Calculated properties

aqueous half-reaction [Ru(NH3)6]³⁺ + e⁻ ⇌ [Ru(NH3)6]²⁺
functional: PBE0-D3(BJ)/SMD//B3LYP-D4 with 12 explicit outer waters
remark: the method's mean absolute error on like measurements is 0.19 V
E° vs SHE: 0.13 V

the aqueous half-reaction [MoO2F3(H2O)]⁻ + e⁻ ⇌ [MoOF3(OH)2]²⁻
functional: LC-ωPBE-D3(BJ)/SMD//B3LYP-D4 with no outer waters and a literature proton hydration energy
remark: the same calculation in ωB97M-V/SMD missed its lab check; the method's mean absolute error on like measurements is 0.44 V
E° vs SHE: -0.33 V

aqueous half-reaction [VO2Cl(OH)]⁻ + H2O + H⁺ + e⁻ ⇌ [VOCl(OH)2(H2O)]⁻
functional: r2SCAN-D4/SMD//B3LYP-D4 with no outer waters
remark: the same calculation in ωB97M-V/SMD missed its lab check; the method's mean absolute error on like measurements is 0.26 V
E° vs SHE: -0.09 V

aqueous half-reaction [CrO3(OH)]⁻ + 2 H2O + 3 H⁺ + 3 e⁻ ⇌ [Cr(OH)4(H2O)2]⁻
functional: ωB97M-V/C-PCM//B3LYP-D4 with no outer waters
remark: the same calculation in ωB97M-V/SMD missed its lab check
E° vs SHE: 0.93 V

the aqueous half-reaction [Co(OH)2(H2O)4]⁺ + H⁺ + e⁻ ⇌ [Co(OH)(H2O)5]⁺
functional: r2SCAN-D4/SMD//B3LYP-D4 with no outer waters
remark: the same calculation in ωB97M-V/SMD missed its lab check; the method's mean absolute error on like measurements is 0.26 V
E° vs SHE: 1.15 V

aqueous half-reaction [Ru(HO2)(H2O)5]³⁺ + e⁻ ⇌ [Ru(HO2)(H2O)5]²⁺, ligand, in any protonation state: peroxide
functional: r2SCAN-D4/SMD//B3LYP-D4 with 12 explicit outer waters
remark: the method's mean absolute error on like measurements is 0.30 V; a ligand is largely a radical, so the oxidation state is only formal
E° vs SHE: 0.94 V

aqueous half-reaction [MoO2(OH)(H2O)3]⁺ + e⁻ ⇌ [MoO(OH)3(H2O)] + H2O
functional: ωB97M-V/SMD//B3LYP-D4 with no outer waters and a literature proton hydration energy
remark: this method missed its lab check; the method's mean absolute error on like measurements is 0.49 V
E° vs SHE: 0.59 V

aqueous half-reaction [AsO3(OH)]²⁻ + 2 H⁺ + 2 e⁻ ⇌ [AsO2(OH)]²⁻ + H2O
functional: ωB97M-V/SMD//B3LYP-D4 with 12 explicit outer waters plus a DLPNO-CCSD(T) correction found without them
remark: the method's mean absolute error on like measurements is 0.09 V
E° vs SHE: 0.16 V

aqueous half-reaction [MoO2Cl(OH)(H2O)2] + e⁻ ⇌ [MoOCl(OH)3(H2O)]⁻
functional: LC-ωPBE-D3(BJ)/SMD//B3LYP-D4 with no outer waters and a literature proton hydration energy
remark: the same calculation in ωB97M-V/SMD missed its lab check; the method's mean absolute error on like measurements is 0.44 V
E° vs SHE: 0.24 V

the aqueous half-reaction [Co(C5H7O2)(H2O)4]²⁺ + e⁻ ⇌ [Co(C5H7O2)(H2O)4]⁺, ligand, in any protonation state: acetylacetonate
functional: r2SCAN-D4/SMD//B3LYP-D4 with 12 explicit outer waters
remark: the method's mean absolute error on like measurements is 0.30 V; a ligand is largely a radical, so the oxidation state is only formal
E° vs SHE: 1.23 V

aqueous half-reaction [Cu(CH2N5)(H2O)5]⁺ + e⁻ ⇌ [Cu(CH2N5)(H2O)] + 4 H2O, ligand, in any protonation state: 5-aminotetrazolate
functional: LC-ωPBE-D3(BJ)/SMD//B3LYP-D4 with no outer waters and a literature proton hydration energy
remark: the same calculation in ωB97M-V/SMD missed its lab check; the method's mean absolute error on like measurements is 0.44 V
E° vs SHE: 0.93 V

the aqueous half-reaction [CeF6]²⁻ + e⁻ ⇌ [CeF6]³⁻
functional: r2SCAN-D4/SMD//B3LYP-D4 with no outer waters and a literature proton hydration energy
remark: the same calculation in ωB97M-V/SMD missed its lab check; the method's mean absolute error on like measurements is 0.26 V; Ce's f orbital was held fixed, which can move it by several kJ/mol
E° vs SHE: -1.34 V

the aqueous half-reaction [VOF2(HF)(H2O)2]⁺ + e⁻ ⇌ [VF3(OH)(H2O)2]
functional: ωB97M-V/SMD//B3LYP-D4 with no outer waters and a literature proton hydration energy
remark: this method missed its lab check; the method's mean absolute error on like measurements is 0.49 V
E° vs SHE: 2.13 V

aqueous half-reaction [Ru(C4H4O6)(H2O)4]⁺ + e⁻ ⇌ [Ru(C4H4O6)(H2O)3] + H2O, ligand, in any protonation state: L-tartrate
functional: r2SCAN-D4/SMD//B3LYP-D4 with no outer waters and a literature proton hydration energy
remark: the same calculation in ωB97M-V/SMD missed its lab check; the method's mean absolute error on like measurements is 0.26 V
E° vs SHE: -0.27 V

aqueous half-reaction [MoF(OH)3(H2O)2] + H⁺ + e⁻ ⇌ [MoF(OH)2(H2O)3]
functional: r2SCAN-D4/SMD//B3LYP-D4 with 12 explicit outer waters
remark: the method's mean absolute error on like measurements is 0.30 V
E° vs SHE: -0.30 V

aqueous [Pd(OH)3(H2O)3]⁺/[Pd(OH)3(H2O)]⁻ redox couple (2 e⁻, 2 H2O released on reduction)
functional: ωB97M-V/SMD//B3LYP-D4 with 12 explicit outer waters
remark: the method's mean absolute error on like measurements is 0.19 V
E° vs SHE: 1.24 V

aqueous half-reaction [RuO2F(OH)(H2O)] + H2O + 2 H⁺ + 2 e⁻ ⇌ [RuF(OH)3(H2O)2]
functional: PBE0-D3(BJ)/SMD//B3LYP-D4 with no outer waters
remark: the same calculation in ωB97M-V/SMD missed its lab check; the method's mean absolute error on like measurements is 0.38 V
E° vs SHE: 1.14 V

aqueous half-reaction [Fe(NH3)3(H2O)3]³⁺ + e⁻ ⇌ [Fe(NH3)3(H2O)3]²⁺
functional: r2SCAN-D4/SMD//B3LYP-D4 with no outer waters and a literature proton hydration energy
remark: the same calculation in ωB97M-V/SMD missed its lab check; the method's mean absolute error on like measurements is 0.26 V
E° vs SHE: 0.79 V

the aqueous half-reaction [Mn(OH)(H2O)5]²⁺ + e⁻ ⇌ [Mn(OH)(H2O)5]⁺
functional: ωB97M-V/SMD//B3LYP-D4 with no outer waters and a literature proton hydration energy
remark: this method missed its lab check; the method's mean absolute error on like measurements is 0.49 V
E° vs SHE: 1.30 V

aqueous half-reaction [Ru(HO2)2(H2O)4]²⁺ + e⁻ ⇌ [Ru(HO2)2(H2O)4]⁺, ligand, in any protonation state: peroxide
functional: ωB97M-V/SMD//B3LYP-D4 with no outer waters and a literature proton hydration energy
remark: this method missed its lab check; the method's mean absolute error on like measurements is 0.49 V
E° vs SHE: 1.55 V

the aqueous half-reaction [MoOF3(OH)(H2O)] + e⁻ ⇌ [MoOF3(OH)(H2O)]⁻
functional: r2SCAN-D4/SMD//B3LYP-D4 with 12 explicit outer waters
remark: the method's mean absolute error on like measurements is 0.30 V; a species often fell apart among outer waters
E° vs SHE: 0.34 V

the aqueous half-reaction [Sn(C6H4O2)(OH)2(H2O)2] + 2 e⁻ ⇌ [Sn(C6H4O2)(OH)2]²⁻ + 2 H2O, ligand, in any protonation state: catecholate
functional: PBE0-D3(BJ)/SMD//B3LYP-D4 with 12 explicit outer waters
remark: the method's mean absolute error on like measurements is 0.19 V
E° vs SHE: -0.40 V

aqueous half-reaction [MoO2Cl(OH)(H2O)2] + H⁺ + e⁻ ⇌ [MoOCl(OH)2(H2O)2]
functional: ωB97M-V/SMD//B3LYP-D4 with 12 explicit outer waters
remark: the method's mean absolute error on like measurements is 0.19 V
E° vs SHE: 0.36 V

aqueous half-reaction [Cu(C3H6NO2)(H2O)4]⁺ + e⁻ ⇌ [Cu(C3H6NO2)(H2O)] + 3 H2O, ligand, in any protonation state: L-alaninate
functional: ωB97M-V/C-PCM//B3LYP-D4 with no outer waters and a literature proton hydration energy
remark: the same calculation in ωB97M-V/SMD missed its lab check
E° vs SHE: 0.32 V

aqueous half-reaction [SnCl(H2O)5]³⁺ + 2 e⁻ ⇌ [SnCl(H2O)3]⁺ + 2 H2O
functional: r2SCAN-D4/SMD//B3LYP-D4 with 12 explicit outer waters
remark: the method's mean absolute error on like measurements is 0.30 V
E° vs SHE: 0.24 V

aqueous half-reaction [Cr(H2O)6]³⁺ + e⁻ ⇌ [Cr(H2O)6]²⁺
functional: r2SCAN-D4/SMD//B3LYP-D4 with 12 explicit outer waters
remark: the method's mean absolute error on like measurements is 0.30 V
E° vs SHE: -0.90 V

the aqueous half-reaction [SnCl4(OH)2]²⁻ + 2 H⁺ + 2 e⁻ ⇌ [SnCl4]²⁻ + 2 H2O
functional: r2SCAN-D4/SMD//B3LYP-D4 with 12 explicit outer waters
remark: the method's mean absolute error on like measurements is 0.30 V; a species may have a lower form
E° vs SHE: 0.19 V

the aqueous half-reaction [RuF2(OH)2(H2O)2] + e⁻ ⇌ [RuF2(OH)2(H2O)2]⁻
functional: PBE0-D3(BJ)/SMD//B3LYP-D4 with no outer waters and a literature proton hydration energy
remark: the same calculation in ωB97M-V/SMD missed its lab check; the method's mean absolute error on like measurements is 0.38 V
E° vs SHE: -0.17 V

the aqueous half-reaction [Cu(NH2OH)2(H2O)4]²⁺ + e⁻ ⇌ [Cu(NH2OH)2(H2O)]⁺ + 3 H2O, ligand, in any protonation state: hydroxylamine
functional: r2SCAN-D4/SMD//B3LYP-D4 with no outer waters and a literature proton hydration energy
remark: the same calculation in ωB97M-V/SMD missed its lab check; the method's mean absolute error on like measurements is 0.26 V
E° vs SHE: 0.32 V

aqueous [Pt(OH)3(H2O)3]⁺/[Pt(OH)3(H2O)]⁻ redox couple (2 e⁻, 2 H2O released on reduction)
functional: ωB97M-V/SMD//B3LYP-D4 with no outer waters and a literature proton hydration energy
remark: this method missed its lab check; the method's mean absolute error on like measurements is 0.49 V
E° vs SHE: 0.82 V

aqueous half-reaction [MoOF2(OH)(H2O)2] + e⁻ ⇌ [MoF2(OH)3(H2O)]⁻
functional: LC-ωPBE-D3(BJ)/SMD//B3LYP-D4 with no outer waters and a literature proton hydration energy
remark: the same calculation in ωB97M-V/SMD missed its lab check; the method's mean absolute error on like measurements is 0.44 V; a structure keeps a stray imaginary mode
E° vs SHE: -0.46 V

aqueous half-reaction [Cu(C7H3NO4)(H2O)2] + e⁻ ⇌ [Cu(C7H3NO4)(H2O)2]⁻, ligand, in any protonation state: dipicolinate
functional: r2SCAN-D4/SMD//B3LYP-D4 with 12 explicit outer waters
remark: the method's mean absolute error on like measurements is 0.30 V
E° vs SHE: -0.22 V